DFT results

* elementary step [CH$_3$][N]1[Si]2[N]([CH$_3$])[C]12[CH$_3$]* → cyclo[C(CH$_3$)N(CH$_3$)SiN(CH$_3$)]* on the Ni(111) surface: rev-vdW-DF2 (remark: an earlier saddle may be higher; further bonds break past the saddle) transition-state Si–C bond length for the bond being broken 2.59 angstrom, absolute value of the transition-state imaginary frequency, frozen slab 233 cm-1, net adsorbate charge at the transition state from Bader analysis -0.04 e, ΔE$_{ZPE}$‡ for the forward reaction -0.03 eV
* the reaction cyclo[CH(SiCl3)CHCHCHCH]* → (Cp)* + SiCl3* on Si-terminated ZrSi2(021) (axes c < a < b): rev-vdW-DF2 transition-state Si–C bond length for the bond being broken 2.49 angstrom, absolute value of the transition-state imaginary frequency, frozen slab 147 cm-1, net adsorbate charge at the transition state from Bader analysis -1.15 e, ΔE$_{ZPE}$‡ for the forward reaction -0.08 eV